Simulation summary

Formula  Symmetry  Case  Functional  Remark  ¹⁸¹Ta anisotropic hyperfine parameter b (A∥ = a + 2b) [MHz]
monoclinic ZrO<sub>2</sub>  P2<sub>1</sub>/c, #14  Ta–Ga defect pair (Ta<sub>Zr</sub>–Ga<sub>Zr</sub>), charge -1, spin 1/2, about C1 symmetry, nucleus: Ta with 7 O at 2.02 to 2.22 Å, part of the defect and with the most spin  r²SCAN on HSE06 geometries  transition-metal guests' couplings missed their lab check; the orbital term is left out, and may be large; the isotropic part lacks core polarization; in a test radical the isotropic part was over 25% off the all-electron value  58.3
m-HfO<sub>2</sub>  -  Ta–Mg defect pair (Ta<sub>Hf</sub>–Mg<sub>Hf</sub>), charge -2, spin 1/2, about C1 symmetry, nucleus: Ta with 7 O at 1.98 to 2.25 Å, part of the defect and with the most spin  DFT-HSE06  transition-metal guests' couplings missed their lab check; the orbital term is left out, and may be large; the isotropic part lacks core polarization; in a test radical the isotropic part was over 25% off the all-electron value  -69.6